When C on the Si site at the (011) twin boundary in C54 TiSi$_2$ (substituted atom: Si, distance to boundary plane: 1.1 Å, area per solute: 1.13 nm², axis convention: a < b < c) is calculated with DFT (r2SCAN) (remark: not checked against measurements), the segregation energy from its most stable form, off the lattice sites beside an empty Si site, in bulk TiSi2 (negative if bound) is -0.54 eV.